DFT results

| compound | symmetry | experiment | theory | remark | formation energy per atom [eV atom⁻¹] |
|---|---|---|---|---|---|
| Ru2BaGe2 | #70 | - | AM05 | doubtful: it includes the strain energy of another functional's geometry | -0.40 |
| Zn5Hg2S6Se | #8 | - | HSE06 | - | -0.75 |
| melilite-type MgSr2Si2O7 | - | formation enthalpy -921.74 kcal/mol (298 K) | HSE06 | - | -3.14 |
| Hf3S2Se3Te | #8 | - | rVV10 | - | -1.32 |
| HfZrTaSe6 | R3 | - | PET-OMat-S (machine-learned potential) | doubtful: it includes the strain energy of another functional's geometry | -1.14 |
| GaB2P3 | #44 | - | r2SCAN | - | -0.34 |
| Zn7MgSSe7 | #8 | - | rMS-RPBEl | doubtful: it includes the strain energy of another functional's geometry | -0.70 |
| Ba4C4BrCl | #5 | - | TM | - | -0.88 |
| InK4BrCl4 | #8 | - | SCAN+rVV10 | doubtful: it includes the strain energy of another functional's geometry | -1.96 |
| Li2RaSnSe4 | I-42m | - | PET-MAD-S 1.6 (machine-learned potential) | - | -1.30 |
| V2Nb2PbO11 | #166 | - | r2SCAN | - | -2.61 |
| Cu2YbSi2 | #139 | - | PBEsol | - | -0.56 |
| Co3FeB4 | #8 | - | RPA@PBEsol | doubtful: it includes the strain energy of another functional's geometry | -0.23 |
| GaAl3N3P | #6 | - | r2SCAN | - | -1.00 |
| MgSb2 | #64 | - | r2SCAN | - | -0.18 |
| Ti4CoSn | P4/mcc | - | r2SCAN+rVV10 | - | -0.17 |